DFT results

formula & symmetry & case & method & remark & substitutional energy [eV] \\
\hline
β-MoGe$_2$ & - & point defect Na$_{Ge}$, 1 out of 18 & DFT-r2SCAN & - & 1.9 \\
IrCaSr$_3$O$_6$ & R$\bar{3}$c & point defect Cl$_{O}$, 1 out of 24 & mBEEF & doubtful: it includes the strain energy of another functional's geometry & 1.8 \\
GaV$_2$C MAX phase & - & point defect Ru$_{V}$, 1 out of 16 & r2SCAN+rVV10 & - & 1.4 \\
Y$_8$GeAs$_4$S$_3$ & R$\bar{3}$m & point defect Al$_{As}$ (site 2 of 2), 1 out of 8 & PET-OMat-S (machine-learned potential) & - & 3.4 \\
HgInAsSe & R3m & Ti substituting for In, 1 in 7 & DFT (LDA) & doubtful: it includes the strain energy of another functional's geometry & 0.1 \\
TaK$_3$Se$_2$Po$_2$ & Fmm2 & point defect W$_{Ta}$, 1 out of 4 & DFT-r2SCAN & - & 2.3 \\
Zn$_5$Au$_2$Pd & C2/m & point defect In$_{Pd}$, 1 out of 4 & N12 & doubtful: it includes the strain energy of another functional's geometry & 1.8 \\
Ca5SbP2 & Fmmm & Se substituting for P, 1 in 8 & SCAN+rVV10 & doubtful: it includes the strain energy of another functional's geometry & -1.0 \\
Cu$_3$Sr$_2$O$_5$ & Cmmm & point defect Lu$_{Sr}$, 1 out of 8 & r2SCAN+SOC & doubtful: it includes the strain energy of another functional's geometry & -1.9 \\
rhombohedral Sb$_2$Te$_3$ & R$\bar{3}$m & point defect Se$_{Sb}$, 1 out of 14 & HSE06+D3(BJ) & - & 1.3 \\
zinc-blende InSb & F$\bar{4}$3m & point defect Sc$_{In}$, 1 out of 16 & MACE-MPA-0 (machine-learned potential) & - & -0.3 \\
ordered LiIn$_{0.5}$Al$_{0.5}$Se$_2$ & I$\bar{4}$2m & point defect Ti$_{In}$, 1 out of 4 & DFT-r2SCAN & - & -0.7 \\
Ta5Al3 & Fmmm & Sc substituting for Ta (14-fold site), 1 in 20 & DFT-HSE06 & - & 0.6 \\
rhombohedral silver fulminate (AgNCO) & - & point defect Ge$_{C}$, 1 out of 6 & DFT (LDA) & doubtful: it includes the strain energy of another functional's geometry & 0.0 \\
Rb2MgCdF6 & Fm-3m & Cu substituting for Cd, 1 in 4 & DFT-PBEsol & - & 2.4 \\
Al$_3$Zn$_4$AgY$_2$ & C222 & point defect Mg$_{Zn}$ (site 2 of 3), 1 out of 12 & DFT-PBEsol & - & 0.7 \\
Pt$_2$TiS$_5$Se & P3m1 & point defect As$_{Se}$, 1 out of 4 & r2SCAN+D3(BJ)-ATM+SOC & - & 1.8 \\
MgCd3Zn4O8 & Pm & Ga substituting for Cd (site 3 of 3), 1 in 6 & r2SCAN+SOC & doubtful: it includes the strain energy of another functional's geometry & -1.7 \\
Hf6Zr2CN7 & Pmmm & O substituting for N (site 5 of 5), 1 in 14 & DFT-HSE06 & - & -0.9 \\
V3Mo & Fm-3m & W substituting for Mo, 1 in 8 & PET-OMAD-S (machine-learned potential) & - & 0.1 \\
CaRu2P2 & I4/mmm & Mg substituting for Ca, 1 in 5 & PET-OMat-S (machine-learned potential) & - & 1.3 \\
Zn$_5$Mg$_2$O$_7$ & C2/m & point defect Al$_{Zn}$ (site 1 of 3), 1 out of 15 & DFT-r2SCAN & doubtful & -1.7 \\
Al$_7$P$_3$As$_4$ & P1 & point defect Ge$_{As}$ (site 4 of 4), 1 out of 8 & DFT-HSE06 & doubtful & 2.4 \\
BaNi3Ge2 & P63/mmc & In substituting for Ge, 1 in 12 & DFT-PBEsol & - & 1.0 \\